Simulation summary

## RbSiON [Pca21]
r2SCAN meta-GGA results
D_calc: 4.09 g/cm^3
energy above the convex hull of competing phases: -35 meV/atom
energy of cohesion: 5.08 eV per atom

## Li2Sr2Ni2N3 [I4/mmm, No. 139]
r2SCAN meta-GGA results
site magnetic moment (max.): 0.89 μ_B
net magnetization: 0.00 T
magnitude of the spin polarization at the Fermi level: 0.0 %
min(E_non-FM) − EFM: -7 meV per magnetic atom